DFT results

| crystal | symmetry | theory | result | expt. |
|---|---|---|---|---|
| rhombohedral TiCo2Be | R-3m, rhombohedral | DFT (r2SCAN) | density 6.36 g cm⁻³; signed distance to the hull of all other phases (positive above) 130 meV/atom; atomisation energy per atom 4.70 eV/atom; DOS(E_F) 0.83 per eV per atom | - |
| trigonal In2S3 | P-3m1, trigonal | r2SCAN+rVV10 | density 4.58 g cm⁻³; atomisation energy per atom 3.67 eV/atom | In2S3 (I41/amd): cohesive energy 3.45 eV per atom (heats of formation); In2S3 (β, I41/amd): density 4.61 g/cm³ |
| Bi3InTe6 | R3m | r2SCAN+rVV10 | density 7.35 g cm⁻³; signed distance to the hull of all other phases (positive above) 11 meV/atom; atomisation energy per atom 2.83 eV/atom | - |
| monoclinic VSi | P21/m, monoclinic | DFT (r2SCAN) | density 4.88 g cm⁻³; atomisation energy per atom 4.93 eV/atom; DOS(E_F) 0.531 per eV per atom | - |